DFT results

| Formula | Case | Functional | XPS chemical shift of N 1s vs. N bonded to 3 H in NH<sub>3</sub>(g) [eV] |
|---|---|---|---|
| gaseous ethylmethylamine (HNEtMe) | N atom (bonded to H and 2 C), in the isolated-molecule limit | all-electron r²SCAN ΔSCF on r²SCAN+rVV10 geometries | -0.87 |